First-principles data

Crystal, System, Functional, Remark, Result
atomic I adsorbed on Si-terminated C49-TiSi2(021) (axes a < c < b), -, RPBE//rev-vdW-DF2, the same calculation in rev-vdW-DF2 missed its lab check, E_ads (negative if bound) -2.20 eV; energy of formation from HI(g) and H2(g) -1.17 eV
amorphous indium gallium zinc oxide with an atomic ratio of In:Ga:Zn = 4:2:3, "Zn atom (bonded to 4 O; 3.92 Å from the defect) at interstitial H (charge -1; as H on metal; nearest metals In at 1.8 Å, In at 2.0 Å, Ga at 2.1 Å, In at 2.6 Å and In at 3.5 Å)", LAK on r2SCAN geometries, such values missed their lab check; a learned potential made the glass; usually not the lowest form at this charge, ⁶⁷Zn C_Q -17.9 MHz